DFT results

ωB97X-V gives the product complex (PC) for the ligand exchange WH2Cl4(g) + SiH4(g) → WH3Cl3(g) + SiH3Cl(g) (singlet) a W–Cl distance (bond broken in the reaction) of 3.86 angstrom, a Mayer bond order (MBO) of the W–Cl bond cleaved during the reaction of 0.05, a Si–H distance (bond broken in the reaction) of 3.22 angstrom, a Mayer bond order (MBO) of the Si–H bond cleaved during the reaction of 0.00, a W–H distance (bond formed in the reaction) of 1.66 angstrom and a tungsten-hydrogen bond order from Mayer analysis for the bond that the reaction forms of 0.90. harmonic transition-state theory on RPBE//rev-vdW-DF2 gives CHCCHCHO* → CHCHCCH* + O* on Rh(100) a log10(k_f/s⁻¹) at 200 °C of 2.1, a log10(k_f/s⁻¹) at 300 °C of 4.0, a log10(k_f/s⁻¹) at 400 °C of 5.4 and a log10 of the reverse rate constant in s⁻¹ at 300 °C, per site at unit coverages of 2.4.